DFT results

When KLi3TiO4 in P-1 is calculated with r²SCAN, the mean Bader basin volume (K) is 17.0 Å³, the mean Bader basin volume (Li) is 3.1 Å³, the mean Bader basin volume (Ti) is 8.2 Å³ and the mean Bader basin volume (O) is 17.7 Å³. We ran r²SCAN on trigonal CaIr2As2 in P3221, #154 and found that its mean Bader basin volume (Ca) is 14.4 Å³, its mean Bader basin volume (Ir) is 23.4 Å³ and its mean Bader basin volume (As) is 19.2 Å³. We ran r2SCAN+rVV10 on orthorhombic Ba2SiTe4 in Pnma, #62 and found that its mean Bader basin volume (Ba) is 30.3 Å³, its mean Bader basin volume (Si) is 14.5 Å³ and its mean Bader basin volume (Te) is 46.1 Å³. When monoclinic C9H15NO in P21, #4 is calculated with r2SCAN+rVV10, the mean Bader basin volume (C) is 7.7 Å³, the mean Bader basin volume (H) is 6.6 Å³, the mean Bader basin volume (O) is 18.9 Å³ and the mean Bader basin volume (N) is 13.4 Å³. When monoclinic CmS2 in P21/c, #14 is calculated with r²SCAN, the mean Bader basin volume (Cm) is 18.5 Å³ and the mean Bader basin volume (S) is 22.7 Å³. We ran r2SCAN+U on trigonal SrAgPuCl6 in P-31c, #163 and found that its mean Bader basin volume (Ag) is 21.2 Å³, its mean Bader basin volume (Sr) is 19.0 Å³, its mean Bader basin volume (Pu) is 20.6 Å³ and its mean Bader basin volume (Cl) is 33.3 Å³. We ran r2SCAN+U on orthorhombic LiMnAlO4 in Imma, #74 and found that its mean Bader basin volume (Li) is 3.0 Å³, its mean Bader basin volume (Mn) is 6.7 Å³, its mean Bader basin volume (Al) is 3.2 Å³ and its mean Bader basin volume (O) is 13.0 Å³. We ran r²SCAN on orthorhombic CrAlGe in Fdd2, #43 and found that its mean Bader basin volume (Cr) is 13.6 Å³, its mean Bader basin volume (Al) is 9.9 Å³ and its mean Bader basin volume (Ge) is 20.6 Å³. We ran r2SCAN+rVV10 on monoclinic Li2CaThTe4 in P2/m, #10 and found that its mean Bader basin volume (Li) is 4.4 Å³, its mean Bader basin volume (Ca) is 14.5 Å³, its mean Bader basin volume (Th) is 23.7 Å³ and its mean Bader basin volume (Te) is 48.0 Å³. When cubic caesium silver iron chloride is calculated with r2SCAN+U+rVV10, the mean Bader basin volume (Cs) is 34.7 Å³, the mean Bader basin volume (Ag) is 18.1 Å³, the mean Bader basin volume (Fe) is 9.4 Å³ and the mean Bader basin volume (Cl) is 27.9 Å³. When tetragonal ScHfZnIn in P4mm, #99 is calculated with r²SCAN, the mean Bader basin volume (Sc) is 12.9 Å³, the mean Bader basin volume (Hf) is 17.8 Å³, the mean Bader basin volume (Zn) is 21.7 Å³ and the mean Bader basin volume (In) is 27.0 Å³. We ran r2SCAN+rVV10 on Sr6RhPt in Amm2 and found that its mean Bader basin volume (Sr) is 32.1 Å³, its mean Bader basin volume (Rh) is 52.5 Å³ and its mean Bader basin volume (Pt) is 50.8 Å³. We ran r2SCAN+rVV10 on monoclinic AgHg2Br6 in C2/c, #15 and found that its mean Bader basin volume (Ag) is 19.8 Å³, its mean Bader basin volume (Hg) is 23.9 Å³ and its mean Bader basin volume (Br) is 33.9 Å³. When monoclinic Ag2RuO4 in C2/m, #12 is calculated with r²SCAN, the mean Bader basin volume (Ag) is 16.6 Å³, the mean Bader basin volume (Ru) is 9.9 Å³ and the mean Bader basin volume (O) is 11.3 Å³. We ran r²SCAN on hexagonal Zr6Bi2Sb in P-62m, #189 and found that its mean Bader basin volume (Zr) is 19.3 Å³, its mean Bader basin volume (Bi) is 33.5 Å³ and its mean Bader basin volume (Sb) is 29.5 Å³. We ran r²SCAN on hexagonal Pd6Sn2As in P-62m, #189 and found that its mean Bader basin volume (Pd) is 17.0 Å³, its mean Bader basin volume (Sn) is 16.4 Å³ and its mean Bader basin volume (As) is 14.2 Å³. When triclinic In(NH3)3Cl3 in P-1, #2 is calculated with r2SCAN+rVV10, the mean Bader basin volume (In) is 13.1 Å³, the mean Bader basin volume (N) is 15.3 Å³, the mean Bader basin volume (H) is 3.5 Å³ and the mean Bader basin volume (Cl) is 31.5 Å³. We ran r²SCAN on tetragonal Pa2MoSi2 in P4/mbm, #127 and found that its mean Bader basin volume (Pa) is 21.2 Å³, its mean Bader basin volume (Mo) is 19.9 Å³ and its mean Bader basin volume (Si) is 17.7 Å³. When tetragonal Sr2Ca2SbAsO in I4mm, #107 is calculated with r2SCAN+rVV10, the mean Bader basin volume (Sr) is 20.8 Å³, the mean Bader basin volume (Ca) is 13.4 Å³, the mean Bader basin volume (Sb) is 51.4 Å³, the mean Bader basin volume (As) is 45.2 Å³ and the mean Bader basin volume (O) is 16.2 Å³. When cubic Sr6AmO8 in Fm-3m, #225 is calculated with r²SCAN, the mean Bader basin volume (Sr) is 17.6 Å³, the mean Bader basin volume (Am) is 15.7 Å³ and the mean Bader basin volume (O) is 18.2 Å³. When triclinic C12H11CdN5O6 in P-1, #2 is calculated with r2SCAN+rVV10, the mean Bader basin volume (Cd) is 14.6 Å³, the mean Bader basin volume (C) is 10.2 Å³, the mean Bader basin volume (O) is 16.0 Å³, the mean Bader basin volume (N) is 11.6 Å³ and the mean Bader basin volume (H) is 5.8 Å³. When BaCaAg3 in Cmcm is calculated with r²SCAN, the mean Bader basin volume (Ba) is 28.2 Å³, the mean Bader basin volume (Ca) is 16.9 Å³ and the mean Bader basin volume (Ag) is 32.6 Å³. We ran r2SCAN+U on Rb4Ag3NpBr12 in Im-3m and found that its mean Bader basin volume (Rb) is 32.6 Å³, its mean Bader basin volume (Ag) is 18.7 Å³, its mean Bader basin volume (Np) is 19.0 Å³ and its mean Bader basin volume (Br) is 39.5 Å³. We ran r²SCAN on tetragonal Ag5Au4Zn4 in I4/m, #87 and found that its mean Bader basin volume (Ag) is 16.6 Å³, its mean Bader basin volume (Au) is 19.8 Å³ and its mean Bader basin volume (Zn) is 12.4 Å³.